Relaxed structures from a DFT study of P on O's site in HfZrO4 (P-1)

They can include metastable forms and reference structures, such as a clean host or a free molecule. Learned potentials proposed many of the starting structures, and made any amorphous part.

A periodic cell (Hf12O47PZr12, charge +7), relaxed in r2SCAN with forces of up to 0.34 eV/Å left:
72
Lattice="-6.0065 5.1987 -5.2178 -6.0416 -5.2094 -5.2139 -3.3502 0.0228 10.493" pbc="T T T"
O -11.01 -1.14 -8.18
O -8.551 -0.734 -7.162
Zr -10.299 0.234 -6.528
Hf -7.429 -2.337 -6.369
Hf -7.447 2.77 -6.35
O -9.1 1.781 -6.075
O -10.98 -1.264 -5.345
O -6.309 1.266 -5.156
O -11.347 1.338 -5.011
O -8.208 -1.641 -4.553
O -7.951 3.539 -4.505
Hf -9.897 -2.744 -4.153
Hf -4.837 -2.572 -4.085
Hf -4.782 2.018 -4.134
Hf -9.786 2.48 -4.089
Zr -7.069 -0.225 -3.689
Zr -12.059 -0.122 -3.616
O -8.654 0.973 -3.383
O -10.527 -1.299 -2.723
O -5.423 -1.276 -2.673
O -5.654 -3.828 -2.511
O -5.833 1.456 -2.467
O -10.933 1.43 -2.436
O -7.762 -0.954 -1.854
O -2.534 -0.907 -1.867
O -7.473 4.362 -1.87
O -12.79 -0.737 -1.664
Zr -9.396 0.228 -1.49
Zr -4.239 0.217 -1.46
Hf -6.479 -2.333 -1.032
Hf -6.551 2.774 -0.968
O -3.036 1.739 -0.831
O -8.086 -3.552 -0.679
O -8.194 1.739 -0.71
O -10.116 -1.268 -0.063
O -4.877 -1.252 -0.069
O -5.377 1.311 0.139
O -10.466 1.335 0.154
O -7.284 -1.593 0.73
O -12.472 -1.688 0.886
O -7.243 3.582 0.876
P -13.611 -0.683 1.022
Hf -8.946 -2.761 1.06
O -13.03 0.701 1.051
Hf -8.872 2.42 1.164
Zr -6.019 -0.204 1.54
Zr -1.036 -0.043 1.541
Zr -10.871 -0.114 1.59
O -7.718 0.921 1.877
O -2.581 1.065 1.859
O -7.658 -4.02 2.051
O -9.526 -1.333 2.543
O -4.329 -1.271 2.541
O -10.188 -3.816 2.634
O -9.562 3.895 2.599
O -10.037 1.384 2.744
O -4.906 1.397 2.727
O -6.747 -1.004 3.428
Zr -8.644 -4.957 3.51
Zr -8.396 0.196 3.73
Zr -3.327 0.308 3.755
Hf -5.355 -2.289 4.131
Hf -5.566 2.815 4.064
O -7.249 1.703 4.495
O -9.443 -3.81 5.211
O -9.159 -1.24 5.177
O -3.965 -1.211 5.17
O -4.498 1.333 5.299
O -8.705 4.125 5.265
O -6.368 -1.897 5.952
Zr -5.168 -0.215 6.733
O -6.947 0.698 7.01

A periodic cell (Hf12O47PZr12, charge +6, atomic moments summing to 0.5 μB), relaxed in r2SCAN with forces of up to 0.29 eV/Å left:
72
Lattice="-6.0065 5.1987 -5.2178 -6.0416 -5.2094 -5.2139 -3.3502 0.0228 10.493" pbc="T T T"
O -8.525 -0.729 -7.128
Zr -10.281 0.26 -6.543
Hf -7.431 -2.343 -6.363
Hf -7.425 2.802 -6.35
O -9.094 1.813 -6.094
O -10.968 -1.249 -5.352
O -6.201 -3.851 -5.223
O -6.302 1.268 -5.16
O -11.343 1.342 -5.032
O -8.188 -1.682 -4.51
O -7.922 3.513 -4.48
Hf -9.905 -2.751 -4.163
Hf -4.818 -2.601 -4.149
Hf -9.792 2.485 -4.087
Zr -7.056 -0.232 -3.69
Zr -12.039 -0.145 -3.646
O -8.669 0.953 -3.411
O -4.97 4.003 -2.924
O -10.498 -1.313 -2.726
O -5.406 -1.293 -2.7
O -5.677 -3.843 -2.516
O -10.952 1.419 -2.452
O -5.84 1.434 -2.483
O -7.726 -0.903 -1.827
O -2.502 -0.855 -1.814
O -7.49 4.376 -1.845
O -12.758 -0.743 -1.685
Zr -9.403 0.244 -1.499
Zr -4.242 0.214 -1.471
Hf -6.478 -2.339 -1.058
Hf -6.553 2.774 -0.984
O -3.075 1.782 -0.864
O -8.141 -3.498 -0.773
O -8.212 1.766 -0.74
O -10.109 -1.266 -0.073
O -4.873 -1.249 -0.078
O -10.479 1.32 0.149
O -5.389 1.308 0.124
O -7.256 -1.64 0.747
O -12.453 -1.686 0.905
O -7.212 3.531 0.873
Hf -8.946 -2.763 1.032
P -13.6 -0.697 1.093
O -13.016 0.68 1.233
Hf -8.891 2.448 1.154
Zr -6.028 -0.2 1.532
Zr -1.05 -0.03 1.54
Zr -10.855 -0.114 1.595
O -7.753 0.904 1.839
O -2.659 0.983 1.807
O -7.705 -4.144 1.876
O -9.51 -1.325 2.53
O -4.371 -1.293 2.538
O -9.522 3.91 2.63
O -10.141 -3.78 2.662
O -10.049 1.403 2.739
O -4.934 1.395 2.722
O -6.74 -0.924 3.45
Zr -8.544 -4.844 3.562
Zr -8.409 0.217 3.716
Zr -3.364 0.27 3.751
Hf -5.559 2.82 4.056
Hf -5.477 -2.334 4.159
O -7.263 1.738 4.48
O -9.162 -1.231 5.158
O -3.99 -1.232 5.178
O -4.504 1.322 5.307
O -8.668 4.177 5.293
O -6.331 -1.861 6.055
Hf -8.116 2.027 6.356
Zr -5.117 -0.222 6.764
O -6.915 0.71 7.011

A periodic cell (Hf12O47PZr12, charge -3), relaxed in r2SCAN with forces of up to 0.21 eV/Å left:
72
Lattice="-6.0065 5.1987 -5.2178 -6.0416 -5.2094 -5.2139 -3.3502 0.0228 10.493" pbc="T T T"
O -8.599 -0.941 -7.11
Zr -10.22 0.314 -6.862
Hf -7.413 -2.416 -6.361
Hf -7.392 2.726 -6.316
O -8.924 1.515 -5.705
O -10.945 -1.261 -5.284
O -6.437 -3.936 -5.188
O -11.399 1.323 -5.092
O -6.193 1.257 -5.026
O -8.165 -1.699 -4.407
O -8.098 3.47 -4.39
Hf -4.884 -2.762 -4.217
Hf -9.84 -2.808 -4.097
Hf -9.805 2.367 -4.064
Zr -12.037 -0.206 -3.677
Zr -6.964 -0.192 -3.694
O -8.618 0.939 -3.251
O -10.467 -1.344 -2.688
O -5.401 -1.285 -2.738
O -5.332 3.817 -2.687
O -5.944 -3.8 -2.514
O -10.981 1.359 -2.441
O -5.843 1.369 -2.444
O -7.671 -0.906 -1.776
O -7.631 4.314 -1.762
O -12.765 -0.878 -1.744
O -2.483 -0.782 -1.676
Zr -4.25 0.25 -1.487
Zr -14.547 0.188 -1.446
Zr -9.355 0.218 -1.441
Hf -6.477 -2.39 -1.074
Hf -6.439 2.843 -1.037
O -8.186 -3.507 -0.773
O -3.099 1.788 -0.769
O -8.113 1.719 -0.715
O -10.011 -1.357 -0.095
O -4.874 -1.301 -0.109
O -10.37 1.192 0.114
O -5.355 1.277 0.142
O -12.366 -1.727 0.804
O -7.253 -1.727 0.762
O -7.215 3.486 0.865
Hf -8.956 -2.867 1.116
Hf -8.901 2.355 1.185
Zr -6 -0.265 1.497
Zr -0.839 -0.217 1.506
Zr -11.112 -0.271 1.577
O -7.757 -4.317 1.849
O -7.632 0.885 1.842
O -2.626 0.895 1.827
P -12.152 1.938 2.088
O -9.541 -1.4 2.538
O -4.399 -1.343 2.547
O -9.501 3.871 2.556
O -10.109 -3.859 2.739
O -4.929 1.353 2.762
O -9.757 1.291 2.896
O -6.761 -1.051 3.239
Zr -3.354 0.196 3.731
Zr -8.326 0.147 3.821
Hf -5.556 2.819 4.173
Hf -5.648 -2.397 4.264
O -7.38 -3.43 4.442
O -7.214 1.693 4.509
O -9.296 -1.257 5.109
O -4.059 -1.354 5.188
O -9.125 3.885 5.151
O -4.46 1.213 5.37
O -6.723 -1.147 5.67
Hf -8.032 2.407 6.388
Zr -5.227 -0.322 6.815
O -6.83 0.999 7.187

A periodic cell (Hf12O47PZr12, charge -2, atomic moments summing to 0.7 μB), relaxed in r2SCAN with forces of up to 0.32 eV/Å left:
72
Lattice="-6.0065 5.1987 -5.2178 -6.0416 -5.2094 -5.2139 -3.3502 0.0228 10.493" pbc="T T T"
O -8.588 -0.959 -7.095
Zr -10.215 0.294 -6.791
Hf -7.414 -2.421 -6.348
Hf -7.399 2.713 -6.329
O -8.911 1.487 -5.683
O -10.935 -1.269 -5.289
O -6.377 -3.942 -5.15
O -11.396 1.31 -5.1
O -6.19 1.281 -5.027
O -8.157 -1.705 -4.398
O -8.121 3.473 -4.406
Hf -4.893 -2.699 -4.214
Hf -9.842 -2.809 -4.091
Hf -9.822 2.367 -4.062
Zr -12.04 -0.214 -3.676
Zr -6.98 -0.165 -3.697
O -8.622 0.955 -3.239
O -10.469 -1.34 -2.685
O -5.408 -1.271 -2.743
O -5.328 3.865 -2.717
O -5.885 -3.824 -2.545
O -10.989 1.359 -2.44
O -5.834 1.389 -2.449
O -12.786 -0.897 -1.772
O -7.669 -0.905 -1.78
O -7.643 4.304 -1.777
O -2.494 -0.8 -1.703
Zr -14.553 0.184 -1.477
Zr -4.246 0.254 -1.491
Zr -9.353 0.221 -1.438
Hf -6.483 -2.395 -1.09
Hf -6.443 2.843 -1.043
O -8.18 -3.517 -0.781
O -8.107 1.716 -0.713
O -3.074 1.761 -0.748
O -10.004 -1.359 -0.091
O -4.878 -1.309 -0.122
O -10.366 1.189 0.127
O -5.351 1.278 0.141
O -7.244 -1.733 0.749
O -12.384 -1.66 0.796
O -7.215 3.493 0.849
Hf -8.944 -2.865 1.111
Hf -8.892 2.351 1.181
Zr -6.001 -0.268 1.491
Zr -0.905 -0.236 1.504
Zr -11.07 -0.291 1.591
O -7.756 -4.318 1.847
O -7.626 0.888 1.85
O -2.632 0.888 1.832
P -12.199 1.895 2.1
O -9.521 -1.41 2.544
O -4.403 -1.34 2.54
O -9.528 3.857 2.542
O -10.102 -3.865 2.751
O -4.927 1.354 2.769
O -9.762 1.279 2.893
O -6.77 -1.068 3.234
Zr -3.37 0.192 3.742
Zr -8.312 0.158 3.825
Hf -5.555 2.831 4.171
Hf -5.65 -2.404 4.252
O -7.366 -3.478 4.488
O -7.206 1.705 4.521
O -9.297 -1.239 5.108
O -4.078 -1.356 5.184
O -9.136 3.921 5.15
O -4.462 1.223 5.378
O -6.729 -1.144 5.672
Hf -8.03 2.428 6.385
Zr -5.23 -0.3 6.801
O -6.82 1.027 7.188

A periodic cell (Hf12O47PZr12, charge +7), relaxed in r2SCAN with forces of up to 0.36 eV/Å left:
72
Lattice="-6.0065 5.1987 -5.2178 -6.0416 -5.2094 -5.2139 -3.3502 0.0228 10.493" pbc="T T T"
O -8.579 -0.715 -7.109
Zr -10.414 -0.041 -6.688
O -9.21 1.918 -6.608
Hf -7.495 -2.359 -6.395
O -6.467 -4.011 -5.31
O -10.994 -1.326 -5.259
O -11.292 1.284 -5.169
O -6.189 1.266 -5.117
O -8.117 -1.773 -4.475
O -8.093 3.329 -4.546
Hf -9.834 -2.817 -4.07
Hf -9.883 2.467 -4.075
Zr -7.06 -0.144 -3.764
Zr -12.062 -0.253 -3.674
O -8.728 0.836 -3.593
O -5.572 -4.047 -2.784
O -10.447 -1.372 -2.689
O -5.32 3.743 -2.669
O -4.951 -1.627 -2.515
O -10.923 1.322 -2.497
O -5.865 1.278 -2.494
P -3.47 -2.121 -2.348
O -7.496 -0.896 -1.879
O -2.608 -0.971 -1.777
O -12.774 -0.916 -1.799
O -7.653 4.284 -1.849
Zr -9.342 0.148 -1.521
Zr -14.482 0.168 -1.545
Zr -4.394 0.395 -1.391
Hf -6.56 2.778 -1.043
Hf -6.519 -2.413 -0.926
O -3.151 1.831 -0.889
O -8.126 -3.539 -0.766
O -8.243 1.711 -0.801
O -9.944 -1.304 -0.088
O -4.868 -1.216 -0.031
O -10.514 1.222 0.125
O -5.428 1.324 0.18
O -7.198 -1.731 0.829
O -7.316 3.522 0.785
O -12.3 -1.684 0.887
Hf -8.904 -2.823 1.113
Hf -8.945 2.38 1.118
Zr -10.955 -0.272 1.514
Zr -0.961 -0.307 1.499
Zr -6.017 -0.183 1.604
O -2.638 0.832 1.771
O -7.749 0.864 1.849
O -7.718 -4.27 1.886
O -9.566 -1.374 2.547
O -4.435 -1.397 2.567
O -9.606 3.882 2.587
O -10.122 -3.845 2.681
O -10.027 1.349 2.766
O -4.914 1.33 2.768
O -6.742 -0.971 3.574
Zr -8.385 0.215 3.749
Zr -3.352 0.193 3.72
Hf -5.522 -2.519 4.102
Hf -5.544 2.821 4.152
Hf -10.369 2.766 4.268
O -7.244 1.748 4.483
O -7.257 -3.583 4.627
O -9.194 -1.271 5.177
O -4.22 -1.313 5.207
O -9.017 3.93 5.209
O -4.42 1.3 5.329
Hf -8.427 -2.883 6.041
Hf -7.925 2.373 6.382
O -6.38 -2.366 6.706
Zr -5.04 -0.032 6.737
O -6.894 0.731 7.049

A periodic cell (Hf12O47PZr12, charge +6, atomic moments summing to 0.6 μB), relaxed in r2SCAN with forces of up to 0.29 eV/Å left:
72
Lattice="-6.0065 5.1987 -5.2178 -6.0416 -5.2094 -5.2139 -3.3502 0.0228 10.493" pbc="T T T"
O -8.593 -0.758 -7.106
Zr -10.418 0.004 -6.709
O -9.167 1.904 -6.695
Hf -7.484 -2.375 -6.385
O -6.472 -4.033 -5.26
O -10.976 -1.315 -5.28
O -11.264 1.277 -5.137
O -6.213 1.265 -5.119
O -8.131 3.341 -4.558
O -8.122 -1.773 -4.465
Hf -5.085 -2.925 -4.383
Hf -9.838 -2.833 -4.071
Hf -9.894 2.472 -4.047
Zr -7.045 -0.163 -3.753
Zr -12.049 -0.252 -3.656
O -8.717 0.843 -3.564
O -10.448 -1.372 -2.689
O -5.318 3.79 -2.689
O -5.784 -3.985 -2.645
P -3.481 -2.211 -2.577
O -4.966 -1.549 -2.59
O -5.846 1.287 -2.489
O -10.93 1.329 -2.44
O -2.646 -1.063 -1.866
O -7.509 -0.916 -1.877
O -7.691 4.222 -1.862
O -12.79 -0.95 -1.811
Zr -14.48 0.163 -1.518
Zr -9.342 0.157 -1.508
Zr -4.352 0.349 -1.416
Hf -6.488 -2.446 -0.989
Hf -6.537 2.769 -1.049
O -8.207 1.679 -0.77
O -3.117 1.78 -0.84
O -8.109 -3.569 -0.742
O -9.952 -1.301 -0.084
O -4.877 -1.25 -0.049
O -10.495 1.238 0.167
O -5.411 1.301 0.17
O -7.198 -1.737 0.802
O -7.285 3.524 0.782
O -12.334 -1.643 0.858
Hf -8.885 -2.833 1.12
Hf -8.922 2.382 1.132
Zr -10.969 -0.28 1.522
Zr -0.986 -0.321 1.507
Zr -6.023 -0.21 1.588
O -2.655 0.825 1.785
O -7.69 -4.25 1.926
O -7.736 0.867 1.871
O -9.571 -1.375 2.541
O -4.466 -1.389 2.573
O -9.586 3.875 2.587
O -10.096 -3.853 2.722
O -10.029 1.343 2.765
O -4.926 1.328 2.774
O -6.773 -1.003 3.562
Zr -3.354 0.19 3.727
Zr -8.4 0.208 3.762
Hf -5.543 -2.498 4.184
Hf -10.435 2.766 4.238
Hf -5.544 2.815 4.158
O -7.232 1.715 4.511
O -7.237 -3.664 4.735
O -9.191 -1.293 5.174
O -4.125 -1.297 5.174
O -9.057 3.916 5.199
O -4.418 1.309 5.341
O -6.29 -1.905 6.438
Hf -7.943 2.384 6.382
Zr -5.04 -0.052 6.744
O -6.836 0.853 7.106

A periodic cell (Hf12O47PZr12, charge +7), relaxed in r2SCAN with forces of up to 0.35 eV/Å left:
72
Lattice="-6.0065 5.1987 -5.2178 -6.0416 -5.2094 -5.2139 -3.3502 0.0228 10.493" pbc="T T T"
O -8.531 -1.046 -7.052
Zr -10.179 0.155 -6.739
Hf -7.241 2.643 -6.274
O -8.96 1.659 -5.973
O -10.96 -1.437 -5.31
O -6.24 -3.899 -5.133
O -11.372 1.223 -5.13
O -6.238 1.303 -5.1
O -8.154 -1.846 -4.544
O -8.273 3.675 -4.515
Hf -9.885 2.222 -4.141
Hf -9.912 -2.574 -3.975
Zr -7.038 -0.27 -3.789
Zr -12.173 -0.175 -3.68
Zr -6.678 5.054 -3.712
O -8.638 0.894 -3.397
O -5.414 -1.361 -2.798
O -10.527 -1.172 -2.672
O -5.272 3.897 -2.716
O -5.802 -3.861 -2.517
O -5.912 1.456 -2.499
O -10.911 1.57 -2.443
O -7.658 -0.903 -1.864
Zr -4.514 0.192 -1.855
O -7.679 4.374 -1.946
O -12.904 -0.923 -1.837
Zr -14.547 0.235 -1.49
Zr -9.343 0.28 -1.447
Hf -6.509 -2.431 -1.133
Hf -6.594 2.966 -1.138
Hf -11.619 -2.293 -1.039
O -8.178 -3.46 -0.882
O -2.706 0.199 -0.85
O -8.088 1.69 -0.677
O -4.565 -1.346 -0.303
O -10.005 -1.224 -0.078
O -4.791 0.973 0.216
O -10.476 1.337 0.193
P -3.404 -0.312 0.546
O -7.118 -1.693 0.721
O -7.33 3.631 0.72
O -12.359 -1.636 0.81
Hf -8.906 -2.727 1.075
Hf -8.964 2.457 1.133
O -2.664 0.81 1.506
Zr -11.114 -0.206 1.571
Zr -6.185 -0.121 1.555
O -7.783 -4.213 1.866
O -12.821 0.918 1.925
O -7.691 1.069 1.917
O -4.193 -0.962 1.962
O -9.459 -1.313 2.538
O -9.841 3.911 2.592
O -10.101 -3.798 2.719
O -9.981 1.344 2.803
O -4.859 1.501 2.761
O -6.571 -0.849 3.408
Zr -3.389 0.28 3.715
Zr -8.391 0.261 3.799
Hf -10.511 -2.334 4.114
Hf -5.655 -2.446 4.309
O -7.3 -3.493 4.531
O -7.207 1.72 4.542
O -4.035 -1.22 5.036
O -9.113 -1.241 5.131
O -9.154 3.922 5.187
O -4.415 1.361 5.331
O -6.341 -1.642 6.194
Hf -7.981 2.488 6.334
Hf -8.004 -2.82 6.38
Zr -5.076 -0.054 6.638
O -6.799 0.982 7.144

A periodic cell (Hf12O47PZr12, charge +6, atomic moments summing to 0.6 μB), relaxed in r2SCAN with forces of up to 0.30 eV/Å left:
72
Lattice="-6.0065 5.1987 -5.2178 -6.0416 -5.2094 -5.2139 -3.3502 0.0228 10.493" pbc="T T T"
O -8.549 -1.07 -7.062
Zr -10.178 0.158 -6.734
O -8.953 1.629 -5.951
O -10.945 -1.446 -5.321
O -6.22 -3.895 -5.108
O -11.361 1.236 -5.127
O -6.265 1.313 -5.121
O -8.287 3.747 -4.551
O -8.157 -1.832 -4.529
Hf -9.86 2.241 -4.152
Hf -9.905 -2.577 -3.963
Zr -7.008 -0.253 -3.774
Zr -12.168 -0.181 -3.695
Zr -6.694 5.053 -3.705
O -8.605 0.934 -3.375
O -5.422 -1.37 -2.798
O -10.524 -1.173 -2.678
O -5.284 3.894 -2.73
O -5.805 -3.868 -2.501
O -5.854 1.415 -2.522
O -10.904 1.556 -2.467
O -12.889 -0.925 -1.854
O -7.692 -0.932 -1.876
Zr -4.351 0.153 -1.905
O -7.681 4.329 -1.936
Zr -14.536 0.226 -1.486
Zr -9.349 0.275 -1.456
Hf -6.566 2.925 -1.158
Hf -6.505 -2.415 -1.137
Hf -11.628 -2.305 -1.027
O -8.161 -3.476 -0.857
O -2.698 0.48 -0.696
O -8.063 1.656 -0.683
O -4.5 -1.318 -0.318
O -10.009 -1.235 -0.076
O -10.478 1.324 0.173
O -4.809 0.953 0.279
P -3.434 -0.232 0.59
O -7.116 -1.693 0.716
O -7.303 3.6 0.708
O -12.4 -1.6 0.783
Hf -8.922 -2.75 1.085
Hf -8.963 2.449 1.108
Zr -11.125 -0.218 1.565
Zr -6.207 -0.121 1.567
O -2.677 0.828 1.639
O -7.768 -4.218 1.859
O -12.816 0.93 1.937
O -7.722 1.053 1.917
O -4.21 -0.966 1.981
O -9.486 -1.327 2.538
O -9.752 3.881 2.558
O -10.08 -3.824 2.746
O -10.015 1.341 2.787
O -4.875 1.5 2.791
O -6.609 -0.861 3.402
Zr -3.388 0.279 3.744
Zr -8.436 0.264 3.799
Hf -10.546 -2.368 4.131
Hf -10.63 2.721 4.154
Hf -5.662 -2.451 4.274
O -7.289 -3.522 4.528
O -7.236 1.727 4.515
O -4.03 -1.255 5.023
O -9.137 -1.246 5.125
O -9.184 3.931 5.165
O -4.422 1.351 5.358
O -6.369 -1.65 6.09
Hf -8.014 2.48 6.318
Hf -8.002 -2.821 6.383
Zr -5.111 -0.13 6.679
O -6.752 1.068 7.082

A periodic cell (Hf12O47PZr12, charge +7), relaxed in r2SCAN with forces of up to 0.32 eV/Å left:
72
Lattice="-6.0065 5.1987 -5.2178 -6.0416 -5.2094 -5.2139 -3.3502 0.0228 10.493" pbc="T T T"
O -8.556 -1.028 -7.207
Zr -10.298 0.079 -6.698
Hf -7.429 2.799 -6.317
Hf -7.381 -2.449 -6.249
O -9.061 1.632 -6.135
O -10.942 -1.302 -5.313
O -6.23 -3.906 -5.171
O -11.377 1.237 -5.145
O -6.258 1.254 -5.133
O -8.162 -1.685 -4.479
O -8.091 3.435 -4.443
Hf -9.814 2.412 -4.179
Hf -9.819 -2.842 -4.136
Hf -4.799 -2.648 -4.118
Hf -4.893 2.332 -4.093
Zr -6.958 -0.23 -3.705
Zr -11.975 -0.119 -3.723
O -8.677 0.869 -3.409
O -5.383 -1.338 -2.705
O -5.286 3.801 -2.717
O -5.615 -3.884 -2.567
O -10.561 -1.343 -2.649
O -5.91 1.336 -2.494
O -10.976 1.415 -2.532
O -7.7 -0.954 -1.8
O -2.528 -0.869 -1.839
O -7.553 4.302 -1.771
Zr -9.319 0.176 -1.603
Zr -4.244 0.221 -1.515
O -12.6 -0.64 -1.154
Hf -6.44 -2.414 -1.076
Hf -6.471 2.753 -1.054
O -3.037 1.697 -0.771
O -8.133 -3.509 -0.724
O -8.305 1.729 -0.683
P -12.38 0.538 -0.216
O -4.895 -1.302 -0.131
O -10.909 1.027 -0.048
O -10.202 -1.408 0.143
O -5.376 1.27 0.106
O -7.19 -1.768 0.846
O -7.107 3.448 0.988
Hf -8.858 -2.888 1.121
O -12.842 0.283 1.208
Hf -8.77 2.491 1.171
Zr -6.016 -0.208 1.481
Zr -0.872 -0.228 1.505
O -2.504 0.943 1.838
O -7.772 -4.432 1.939
Zr -10.737 -0.269 1.867
O -7.745 0.869 1.893
O -4.379 -1.308 2.461
O -9.613 3.866 2.526
O -10.18 -3.837 2.703
O -9.357 -1.421 2.708
O -4.849 1.33 2.681
O -10.002 1.374 2.739
O -6.625 -0.751 3.54
Zr -8.828 -5.038 3.638
Zr -3.23 0.2 3.693
Zr -8.316 0.295 3.835
Hf -5.417 -2.208 4.023
Hf -5.388 2.616 4.105
O -7.206 -3.523 4.407
O -7.21 1.967 4.566
O -3.966 -1.345 5.135
O -9.151 3.931 5.145
O -9.103 -1.255 5.218
O -4.452 1.215 5.299
O -6.31 -1.873 6.069
Zr -5.25 -0.229 6.722
O -6.912 0.953 7.014

A periodic cell (Hf12O47PZr12, charge +6, atomic moments summing to 0.6 μB), relaxed in r2SCAN with forces of up to 0.19 eV/Å left:
72
Lattice="-6.0065 5.1987 -5.2178 -6.0416 -5.2094 -5.2139 -3.3502 0.0228 10.493" pbc="T T T"
O -8.58 -1.086 -7.275
Zr -10.284 0.106 -6.756
Hf -7.377 -2.453 -6.273
Hf -7.413 2.794 -6.33
O -9.043 1.618 -6.127
O -10.936 -1.296 -5.353
O -6.237 -3.911 -5.171
O -11.357 1.242 -5.151
O -6.257 1.248 -5.13
O -8.179 -1.681 -4.503
O -8.094 3.438 -4.458
Hf -9.808 2.398 -4.174
Hf -9.83 -2.843 -4.149
Hf -4.79 -2.675 -4.119
Hf -4.886 2.317 -4.099
Zr -6.97 -0.242 -3.713
Zr -11.968 -0.119 -3.749
O -8.671 0.868 -3.402
O -5.296 3.815 -2.754
O -10.584 -1.343 -2.668
O -5.378 -1.334 -2.716
O -5.706 -3.87 -2.536
O -5.901 1.336 -2.497
O -10.967 1.391 -2.527
O -2.539 -0.9 -1.861
O -7.71 -0.967 -1.817
O -7.578 4.28 -1.797
Zr -9.336 0.171 -1.569
Zr -4.243 0.216 -1.518
Hf -6.447 -2.417 -1.086
O -12.637 -0.666 -1.085
Hf -6.47 2.762 -1.061
O -3.024 1.672 -0.764
O -8.118 -3.548 -0.722
O -8.286 1.723 -0.697
O -4.889 -1.304 -0.137
P -12.337 0.444 -0.007
O -10.854 1.118 0.009
O -10.073 -1.393 0.057
O -5.376 1.271 0.104
O -7.176 -1.78 0.835
O -7.123 3.453 0.963
Hf -8.848 -2.89 1.114
Hf -8.79 2.473 1.158
Zr -6.015 -0.222 1.478
Zr -0.892 -0.225 1.495
O -12.926 0.709 1.454
Zr -10.738 -0.288 1.824
O -2.535 0.934 1.834
O -7.741 -4.418 1.944
O -7.75 0.862 1.873
O -4.393 -1.328 2.465
O -9.587 3.87 2.528
O -10.149 -3.852 2.71
O -9.352 -1.447 2.676
O -4.867 1.333 2.694
O -10.002 1.368 2.747
O -6.658 -0.794 3.49
Zr -8.767 -5.029 3.661
Zr -3.252 0.188 3.693
Zr -8.332 0.275 3.819
Hf -5.455 -2.244 4.043
Hf -5.387 2.641 4.114
O -7.16 -3.612 4.482
O -7.201 1.925 4.564
O -3.98 -1.342 5.13
O -9.141 3.928 5.143
O -9.123 -1.265 5.191
O -4.454 1.237 5.31
O -6.36 -1.759 6.008
Zr -5.228 -0.223 6.725
O -6.883 0.986 7.042

A periodic cell (Hf12O47PZr12, charge +1), relaxed in r2SCAN with forces of up to 0.36 eV/Å left:
72
Lattice="-6.0065 5.1987 -5.2178 -6.0416 -5.2094 -5.2139 -3.3502 0.0228 10.493" pbc="T T T"
O -10.91 -0.974 -8.324
O -8.502 -0.784 -7.024
Zr -10.269 0.246 -6.603
Hf -7.408 -2.399 -6.35
Hf -7.374 2.814 -6.316
O -9.1 1.767 -6.036
O -10.977 -1.296 -5.358
O -6.464 -3.835 -5.132
O -6.252 1.273 -5.113
O -11.391 1.275 -5.029
O -8.164 -1.683 -4.424
O -8.128 3.49 -4.408
Hf -4.864 -2.658 -4.153
Hf -9.836 -2.818 -4.122
Hf -9.847 2.433 -4.097
Zr -6.994 -0.164 -3.713
Zr -12.066 -0.227 -3.633
O -8.681 0.927 -3.385
O -10.457 -1.359 -2.712
O -5.413 -1.232 -2.71
O -5.769 1.616 -2.497
O -5.786 -3.745 -2.438
O -10.996 1.363 -2.431
O -7.665 -0.834 -1.761
O -2.524 -0.835 -1.757
O -7.432 4.324 -1.83
O -12.721 -0.888 -1.686
Zr -9.42 0.21 -1.489
Zr -4.253 0.238 -1.52
Zr -14.467 0.214 -1.367
Hf -6.496 -2.341 -1.037
Hf -6.556 2.738 -0.928
O -8.144 -3.514 -0.754
O -3.114 1.802 -0.843
O -8.244 1.731 -0.732
O -9.942 -1.318 -0.085
O -4.911 -1.262 -0.09
O -10.543 1.231 0.169
O -5.396 1.265 0.161
O -7.205 -1.772 0.89
O -7.246 3.443 0.914
O -12.078 -2.079 0.969
Hf -8.916 -2.897 1.149
P -13.359 0.201 1.149
Hf -8.986 2.382 1.174
Zr -0.91 -0.173 1.445
Zr -10.959 -0.319 1.548
Zr -6.04 -0.223 1.581
O -7.791 0.843 1.832
O -2.611 0.895 1.809
O -7.771 -4.373 1.889
O -4.427 -1.35 2.546
O -9.492 -1.427 2.587
O -9.587 3.83 2.561
O -10.114 -3.88 2.757
O -10.084 1.328 2.766
O -4.883 1.342 2.761
O -6.697 -0.793 3.545
Zr -3.3 0.187 3.729
Zr -8.472 0.232 3.768
Hf -5.614 -2.395 4.207
Hf -5.509 2.768 4.182
O -7.417 -3.273 4.399
O -7.289 1.784 4.421
O -9.217 3.889 5.124
O -4.01 -1.318 5.158
O -9.207 -1.224 5.165
O -4.402 1.195 5.332
O -6.322 -1.864 6.192
Hf -7.945 2.368 6.301
Zr -5.136 -0.228 6.794
O -6.949 0.754 6.999
